Relaxed structures from a DFT study of these cases:
- interstitial Cl in Al3Ti (I4/mmm)
- off-center Cl on Ti's site in Al3Ti (I4/mmm)
- Cl on Al's site in Al3Ti (I4/mmm)
- Cl on Al's site near Al on Ti's site in Al3Ti (I4/mmm)

They can include metastable forms and reference structures, such as a clean host or a free molecule. Learned potentials proposed many of the starting structures, and made any amorphous part.

A periodic cell (Al192ClTi63), relaxed in r2SCAN:
256
Lattice="0 0 17.1116 0 15.3065 8.5558 -15.3065 0 8.5558" pbc="T T T"
Al -1.947 0.022 2.231
Al -7.658 0.004 4.282
Al -3.842 0.006 4.325
Ti -1.905 1.917 4.267
Al -3.828 3.827 4.282
Al -9.57 0 6.419
Al -5.745 0.003 6.423
Al -1.91 0.005 6.419
Al -7.655 1.915 6.418
Al -3.826 1.915 6.419
Al -5.74 3.828 6.415
Al -1.91 3.828 6.415
Al -3.827 5.74 6.415
Al -0.001 5.745 6.418
Al -1.918 7.655 6.415
Al -0.003 9.565 6.41
Ti -7.652 0.001 8.556
Ti -3.825 0.002 8.556
Ti 0.001 0.001 8.556
Al -15.226 0.08 8.556
Al -9.564 1.915 8.556
Al -5.739 1.914 8.556
Al -1.911 1.915 8.556
Al -13.343 1.963 8.556
Ti -11.46 3.847 8.556
Ti -7.649 3.829 8.556
Ti -3.825 3.824 8.556
Ti 0 3.827 8.556
Al -5.735 5.743 8.556
Al -1.915 5.742 8.556
Al -9.555 5.751 8.556
Ti -7.646 7.66 8.556
Ti -3.827 7.659 8.556
Ti -0.008 7.66 8.556
Al -5.727 9.579 8.556
Al -1.924 9.563 8.556
Ti -0.12 11.548 8.556
Ti -3.753 11.554 8.556
Cl -2.044 13.263 8.556
Al -13.33 0.011 10.723
Al -9.57 0 10.693
Al -5.745 0.003 10.688
Al -1.91 0.005 10.693
Al -11.461 1.932 10.693
Al -7.655 1.915 10.694
Al -3.826 1.915 10.693
Al -15.296 1.976 10.723
Al -13.375 3.846 10.693
Al -9.555 3.837 10.695
Al -5.74 3.828 10.696
Al -1.91 3.828 10.697
Al -7.649 5.743 10.694
Al -3.827 5.74 10.697
Al -0.001 5.745 10.693
Al -11.47 5.751 10.695
Al -9.563 7.657 10.694
Al -5.739 7.655 10.695
Al -1.918 7.655 10.697
Al -7.651 9.567 10.695
Al -3.837 9.56 10.708
Al -0.003 9.565 10.702
Al -5.746 11.47 10.708
Al -1.927 11.425 10.824
Al -3.881 13.379 10.824
Al -15.298 0.008 12.848
Al -11.465 0.004 12.847
Al -7.658 0.004 12.829
Al -3.842 0.006 12.786
Ti -13.393 1.913 12.816
Ti -9.56 1.918 12.835
Ti -5.745 1.916 12.834
Ti -1.905 1.917 12.844
Al -15.303 3.841 12.847
Al -11.476 3.83 12.84
Al -7.653 3.83 12.836
Al -3.828 3.827 12.829
Ti -13.389 5.746 12.835
Ti -9.564 5.742 12.836
Ti -5.742 5.739 12.835
Ti -1.916 5.744 12.834
Al -15.303 7.649 12.829
Al -3.835 7.647 12.842
Al -11.477 7.654 12.836
Al -7.655 7.652 12.836
Ti -13.39 9.561 12.834
Ti -9.568 9.565 12.835
Ti -5.745 9.561 12.839
Al -7.659 11.472 12.842
Ti -9.562 13.39 12.834
Ti -1.906 13.401 12.814
Ti -1.917 9.546 12.856
Al -3.837 11.469 12.89
Ti -5.76 13.389 12.856
Al -1.947 0.022 14.881
Al -13.391 0.003 14.973
Al -9.562 -0.001 14.974
Al -15.304 1.915 14.973
Al -11.477 1.913 14.973
Al -7.649 1.91 14.976
Al -3.835 1.914 14.974
Al -13.394 3.829 14.973
Al -9.566 3.827 14.975
Al -5.741 3.824 14.977
Al -1.928 3.832 14.979
Al -11.48 5.741 14.975
Al -7.654 5.739 14.976
Al -3.833 5.743 14.975
Al 0 5.736 14.974
Al -1.914 7.649 14.976
Al -13.396 7.657 14.976
Al -9.568 7.652 14.976
Al -5.744 7.65 14.976
Al -11.482 9.565 14.977
Al -7.656 9.563 14.976
Al -3.831 9.561 14.982
Al -13.392 11.471 14.974
Al -9.564 11.474 14.975
Al -5.745 11.476 14.982
Al -1.911 11.478 14.982
Al -11.475 13.379 14.979
Al -7.658 13.393 14.976
Al -3.829 13.396 14.982
Ti -11.479 0 17.112
Al -13.393 1.913 17.112
Al -9.562 1.909 17.112
Al -5.719 1.888 17.112
Al -1.932 1.893 17.112
Ti -11.483 3.824 17.112
Ti -7.647 3.819 17.112
Ti -3.831 3.824 17.112
Ti -0.003 3.822 17.112
Al -13.397 5.744 17.112
Al -9.569 5.738 17.112
Al -5.742 5.737 17.112
Al -1.914 5.736 17.112
Ti -11.487 7.659 17.112
Ti -7.655 7.652 17.112
Ti -3.828 7.651 17.112
Ti 0.001 7.655 17.112
Al -13.418 9.587 17.112
Al -9.569 9.564 17.112
Al -5.741 9.566 17.112
Al -1.913 9.564 17.112
Ti -11.482 11.475 17.112
Ti -7.656 11.478 17.112
Ti -3.824 11.482 17.112
Al -13.413 13.374 17.112
Al -9.57 13.392 17.112
Al -5.742 13.394 17.112
Al -1.911 13.395 17.112
Ti -11.484 15.304 17.112
Al -9.562 -0.001 19.249
Al -7.649 1.91 19.247
Al -3.835 1.914 19.249
Al -9.566 3.827 19.248
Al -5.741 3.824 19.246
Al -1.928 3.832 19.244
Al -11.48 5.741 19.248
Al -7.654 5.739 19.247
Al -3.833 5.743 19.248
Al 0 5.736 19.249
Al -1.914 7.649 19.247
Al -13.396 7.657 19.247
Al -9.568 7.652 19.247
Al -5.744 7.65 19.247
Al -11.482 9.565 19.246
Al -7.656 9.563 19.247
Al -3.831 9.561 19.241
Al -13.392 11.471 19.249
Al -9.564 11.474 19.248
Al -5.745 11.476 19.241
Al -1.911 11.478 19.241
Al -11.475 13.379 19.244
Al -7.658 13.393 19.247
Al -3.829 13.396 19.241
Al -13.391 0.003 19.25
Al -15.304 1.915 19.25
Al -11.477 1.913 19.251
Al -13.394 3.829 19.251
Al -15.284 13.359 19.343
Al -3.837 11.469 21.333
Al -15.298 0.008 21.375
Al -11.465 0.004 21.376
Ti -13.393 1.913 21.407
Ti -9.56 1.918 21.388
Ti -5.745 1.916 21.389
Al -15.303 3.841 21.376
Al -11.476 3.83 21.383
Al -7.653 3.83 21.387
Ti -13.389 5.746 21.388
Ti -9.564 5.742 21.387
Ti -5.742 5.739 21.389
Ti -1.916 5.744 21.389
Al -15.303 7.649 21.394
Al -3.835 7.647 21.381
Al -11.477 7.654 21.387
Al -7.655 7.652 21.387
Ti -1.917 9.546 21.367
Ti -13.39 9.561 21.389
Ti -9.568 9.565 21.389
Ti -5.745 9.561 21.384
Al -15.301 11.465 21.437
Al -11.479 11.479 21.394
Al -7.659 11.472 21.381
Ti -13.39 13.401 21.379
Ti -9.562 13.39 21.389
Ti -5.76 13.389 21.367
Ti -1.906 13.401 21.409
Al -1.927 11.425 23.399
Al -3.881 13.379 23.399
Al -13.33 0.011 23.5
Al -11.461 1.932 23.53
Al -15.296 1.976 23.5
Al -13.375 3.846 23.53
Al -9.555 3.837 23.528
Al -7.649 5.743 23.529
Al -11.47 5.751 23.528
Al -13.391 7.651 23.53
Al -9.563 7.657 23.529
Al -5.739 7.655 23.528
Al -15.304 9.561 23.535
Al -11.479 9.566 23.527
Al -7.651 9.567 23.528
Al -3.837 9.56 23.515
Al -13.392 11.48 23.53
Al -9.567 11.479 23.526
Al -5.746 11.47 23.515
Al -15.302 13.397 23.53
Al -11.478 13.396 23.526
Al -7.652 13.389 23.527
Al -5.742 15.303 23.522
Al -13.391 5.742 25.667
Ti -11.477 7.657 25.667
Al -13.392 9.567 25.667
Al -9.563 9.571 25.667
Ti -15.305 11.482 25.667
Ti -11.483 11.482 25.667
Ti -7.647 11.479 25.667
Al -13.392 13.396 25.667
Al -9.564 13.391 25.667
Al -5.743 13.383 25.667
Ti -3.758 15.186 25.667
Ti -7.646 15.299 25.667
Al -13.391 7.651 27.805
Al -15.304 9.561 27.8
Al -11.479 9.566 27.808
Al -13.392 11.48 27.804
Al -9.567 11.479 27.808
Al -15.302 13.397 27.804
Al -11.478 13.396 27.809
Al -7.652 13.389 27.808
Al -5.742 15.303 27.813
Al -15.301 11.465 29.898
Al -11.479 11.479 29.941
Ti -13.39 13.401 29.956
Al -15.284 13.359 31.992
